Computed values

PBEsol predicts that the band of the bend of OH bonded to Si (mixed with the motion of the slab's own bonds; the lower in wavenumber of 2 such; one mode per cell) at the reacting site after the step O-HfCl3* + N2H4 → O-HfCl2(NHNH2)* + HCl (earlier: HfCl4 binds at O-H and loses Cl as HCl) on (101)-oriented alpha-cristobalite SiO₂ with 4.9 Q3 Si-OH surface sites per nm² (cell area 1.6 nm²) (remark: such values missed their lab check in r2SCAN+rVV10; another conformer than in r2SCAN+rVV10; the product may have lower forms; less sure, as it couples to atoms that were held) has a harmonic wavenumber of 865 cm-1.
rev-vdW-DF2 predicts that the band of the Hf-O stretch of OH bonded to two Hf (mixed with the Hf-Cl stretch of Cl bonded to Hf; the lower in wavenumber of 2 such; one mode per cell) at the reacting site after the step O-HfCl3* + H2O → O-HfCl2(OH)* + HCl (earlier: HfCl4 binds at O-H and loses Cl as HCl) on amorphous HfO₂ surface model (OH coverage = 6.7 nm⁻²) (cell area 1.2 nm²) (remark: such values missed their lab check in r2SCAN+rVV10; one small patch, and a learned potential made the glass; the product may have lower forms; less sure, as it couples to atoms that were held) has a harmonic wavenumber of 333 cm-1.
PBEsol gives the band of the twist of CH2 bonded to C and three Ru (mixed with the rock of CH3 bonded to C; one mode per cell) at the reacting site before the step Et* → CH2=CH2* + H* (earlier: Et is adsorbed alone) on bare (0001)-oriented Ru (cell area 1.0 nm²) (remark: such values missed their lab check in r2SCAN+rVV10) a harmonic wavenumber of 1364 cm-1.
PBEsol gives the band of the Ge-B stretch of BH2 bonded to Ge and Si (mixed with the Si-B stretch of BH2 bonded to Ge and Si; one mode per cell) at the reacting site after the step B2H6(g) → BH3* + BH3(g) (at the two atoms of one dimer (bare Si and bare Ge)) on otherwise H-terminated Si(001)-2×1 (cell area 2.4 nm²) (remark: the product may have lower forms) a harmonic wavenumber of 501 cm-1.
PBEsol predicts that the band of the C-C stretch of CH3 bonded to C (mixed with the rock of CH3 bonded to C; the 2nd highest in wavenumber of 3 such; 2 modes per cell) at the reacting site after the step N-H* + Mo(NtBu)2(NMe2)2 → N-Mo(NtBu)2(NMe2)* + HNMe2 on β-Si₃N₄(0001) with 6.0 NH₂/nm² and 6.0 NH/nm² (cell area 1.5 nm²) (remark: such values missed their lab check in r2SCAN+rVV10; the product may have lower forms) has a harmonic wavenumber (intensity-weighted mean) of 892 cm-1.
PBEsol predicts that the band of the Sn-Cl stretch of Cl bonded to Sn (one mode per cell) at the reacting site after the step HfCl4 → HfCl3* + Cl* on bare (110) surface of rutile SnO₂ (cell area 1.3 nm²) (remark: such values missed their lab check in r2SCAN+rVV10; the product may have lower forms; less sure, as it couples to atoms that were held) has a harmonic wavenumber of 342 cm-1.
r2SCAN+rVV10 predicts that the band of the antisymmetric C-H stretch of CH3 bonded to Ga (2 modes per cell) at the reacting site after the step O-GaMe2* + H2O → O-GaMe(OH)* + CH4 (earlier: GaMe3 binds at O-H and loses Me as CH4) on amorphous InGaZnO₄ surface model (OH coverage = 6.9 nm⁻²) (cell area 1.2 nm²) (remark: such values missed their lab check in r2SCAN+rVV10; one small patch, and a learned potential made the glass; the product may have lower forms) has a harmonic wavenumber (intensity-weighted mean) of 3128 cm-1, an anharmonic wavenumber (Morse estimate) of 3001 cm-1 and a harmonic wavenumber with D in place of H of 2315 cm-1.
PBEsol predicts that the band of the antisymmetric Mo-C stretch of C bonded to three Mo, O and W (the 2nd highest in wavenumber of 3 such; one mode per cell) at the reacting site after the step W(CO)6 → W(CO)5* + CO* on bare (110)-oriented Mo (cell area 1.1 nm²) (remark: such values missed their lab check in r2SCAN+rVV10; the product may have lower forms) has a harmonic wavenumber of 391 cm-1.
rev-vdW-DF2 predicts that the band of the symmetric N-C stretch of CH3 bonded to N (the lower in wavenumber of 2 such; one mode per cell) at the reacting site after the step SiMe2(NMe2)2 → SiMe2(NMe2)* + NMe2* on adsorbate-free (0001) surface of the α polymorph of Al₂O₃ (cell area 1.4 nm²) (remark: such values missed their lab check in r2SCAN+rVV10; other bonds also changed, which the equation doesn't show; the product may have lower forms) has a harmonic wavenumber of 887 cm-1.
r2SCAN+rVV10 gives the band of the Mo-Cl stretch of Cl bonded to Mo (one mode per cell) at the reacting site after the step MoO2Cl2 → MoOCl2* + O* on bare (111)-oriented Ir (cell area 1.0 nm²) (remark: such values missed their lab check in r2SCAN+rVV10; the product may have lower forms) a harmonic wavenumber of 409 cm-1.
r2SCAN+rVV10 gives the band of the antisymmetric deformation of CH3 bonded to Al (mixed with the antisymmetric deformation of CH3 bonded to Si; 2 modes per cell) at the reacting site after the step SiMe3* → SiMe2* + Me* (earlier: SiMe3(NMe2) dissociates at its bond to NMe2) on bare (111)-oriented Al (cell area 1.1 nm²) (remark: such values missed their lab check in r2SCAN+rVV10; the product may have lower forms) a harmonic wavenumber (intensity-weighted mean) of 1430 cm-1 and a harmonic wavenumber with D in place of H of 1035 cm-1.
HSE06 at r2SCAN's lattice predicts that P on Ge's site next to a vacancy of O in α-quartz GeO2 in P3121 (charge -1, C1 symmetry, local vibrational mode: the highest of 7, mainly a stretch of O-P) (remark: its lab check passed, but had no case like this) has a harmonic wavenumber of 1247 cm-1.
PBEsol at r2SCAN's lattice gives the (Be_{Si} + Oᵢ) complex in 4H-SiC (4H polytype, charge -1, Cs symmetry, local vibrational mode: the highest of 4, mainly a stretch of C-O) a harmonic wavenumber of 1268 cm-1.